Computed values

Ti_{Hf} in HfO2 (No. 29) (charge -1, spin 1/2, about C1 symmetry, nucleus: O with 1 Ti at 2.12 Å and 3 Hf at 2.12 to 2.22 Å, 2.12 Å from the atom with the most spin) was studied in DD-PBE0 on HSE06 geometries (remark: the electron may be partly the host's own), where its isotropic ¹⁷O hyperfine coupling a equals 2.43 MHz, its axial ¹⁷O hyperfine coupling b (A∥ = a + 2b) equals -1.45 MHz, its quadrupole coupling eQVzz/h of ¹⁷O equals -1.24 MHz and its net spin on the atom (in its Voronoi cell) equals 0.011 electrons.
La_{Al}-Zn_{Al} in alpha-Al2O3 (charge 0, spin 1/2, about C1 symmetry, nucleus: O with 3 Al at 1.85 to 1.97 Å, with the most spin) was studied in DD-PBE0 on HSE06 geometries, where its isotropic ¹⁷O hyperfine coupling a equals -71.4 MHz, its axial ¹⁷O hyperfine coupling b (A∥ = a + 2b) equals -95.6 MHz, its quadrupole coupling eQVzz/h of ¹⁷O equals -9.12 MHz and its net spin on the atom (in its Voronoi cell) equals 0.583 electrons.